We ran r2SCAN on Sn-doped InGaZnO4 (R3m, 4% of Zn sites, 4.9×10²⁰ cm⁻³) (layered Ga/Zn ordering, periodically repeated neutral impurities, r2SCAN lattice of the pure host crystal, spin-orbit coupling not included) (remark: the same calculation in HSE06 missed its lab check; the mass is rough, as the band is strongly mixed) and found that its optical effective mass of the electrons is 0.364 m_e and its unscreened plasma energy is 1.93 eV.
When crystalline InGaZnO4 (R3m) at a substitutional Br doping level of 3.1×10²¹/cm³ (O-site fraction 6.25%) (Ga, Zn in separate layers, ordered array of neutral dopants, site adjacent to 1 Ga and 3 Zn atoms, undoped-host r2SCAN cell, site point group 3m, SOC off) is calculated with r2SCAN (remark: the same calculation in HSE06 missed its lab check; the structure may be peculiar to so small a cell; the mass is rough, as the band is strongly mixed), the optical effective mass of the electrons is 0.698 m_e and the unscreened plasma energy is 2.46 eV.